First-principles data

Task: estimate the PBEsol result for HgZnS2 (space group #33) (remark: without LO-TO splitting).
Answer: maximum zone-center phonon frequency (no LO-TO splitting) 322 1/cm

Task: estimate the OFR2 result for Ca4Pd3Zn (space group Pmm2).
Answer: calculated band gap E_g 0.00 eV

Q: What does HSE06 give for a (110)-oriented β-dicobalt diphosphate surface (t_film = 10.0 Å) (remark: doubtful: two programs disagree under PBEsol)?
A: The calculated band gap E_g is 4.46 eV.

Q: What does PBEsol give for K2Pb2AsSb (space group #156)?
A: The formation energy from the elements is -0.29 eV/atom.